DFT results

OH-terminated α-cristobalite SiO₂(101) with 4.9 single Si-OH groups per nm², band of the antisymmetric N-C stretch of CH3 bonded to N (mixed with the rock of CH3 bonded to N; one mode per cell) at the reacting site after the step O-H* + SiMe2(NMe2)2 → O-SiMe2(NMe2)* + HNMe2, 1.6 nm² cell | rev-vdW-DF2 (remark: not checked against measurements; the product may have lower forms) | IIR per cell (E ⊥ surface) 0.4 km/mol
β-Si₃N₄(0001) covered with NH₂ (6.0 nm⁻²) and NH (6.0 nm⁻²), band of the rock of NH2 bonded to Si (the lower in wavenumber of 2 such; 2 modes per cell) at the reacting site after the step Ru(dmbd)(CO)3 → Ru(dmbd)(CO)2* + CO (dmbd = 2,3-dimethylbutadiene), 1.5 nm² cell | rev-vdW-DF2 (remark: not checked against measurements; the product may have lower forms) | IIR per cell (E ⊥ surface) 8.8 km/mol
clean Si(001)-2×1, band of the wag of SiH2 bonded to C and Ge (mixed with the rock of CH3 bonded to Si; Si-C stretch of CH3 bonded to Si; one mode per cell) at the reacting site after the step SiH3CH3(g) → SiH2CH3* + H* (at neighbouring atoms of two dimers in one row (bare Ge and bare Ge)), 2.4 nm² cell | DFT (PBEsol) (remark: not checked against measurements; the product may have lower forms; rough, from few k-points) | infrared intensity per cell, sum of the two in-plane polarizations 12 km/mol